DFT results

CdNiOS in No. 129 / CHGNet 0.3.0 (machine-learned potential) (remark: without LO-TO splitting) / top zone-centre optical mode: 499 cm^-1
Au3Ag4In2 in C2/m / r2SCAN meta-GGA (remark: without LO-TO splitting) / top zone-centre optical mode: 137 cm^-1
Rb₄HfS₄ in No. 121 / DFT-LDA (remark: doubtful: it relaxed to a cell whose proportions differ from the given one's by over 8%; without LO-TO splitting) / top zone-centre optical mode: 367 cm^-1
NbMn₂S₆ in No. 12 / rVV10 (remark: without LO-TO splitting) / top zone-centre optical mode: 360 cm^-1
BeZnSeTe in Pmm2, -2% biaxial strain in the (010) plane / r2SCAN meta-GGA (remark: without LO-TO splitting) / top zone-centre optical mode: 494 cm^-1
GdAgOSe in P4/nmm / SevenNet-l3i5 (machine-learned potential) (remark: without LO-TO splitting) / top zone-centre optical mode: 457 cm^-1
Ga₂BAs₂Sb in No. 156 / DFT (PBEsol) (remark: without LO-TO splitting) / top zone-centre optical mode: 599 cm^-1
copper silver sulfide in No. 63, (001) biaxial strain, ε = -3% / PBEsol+D3 (remark: doubtful: it relaxed to a cell whose proportions differ from the given one's by over 8%; without LO-TO splitting) / top zone-centre optical mode: 402 cm^-1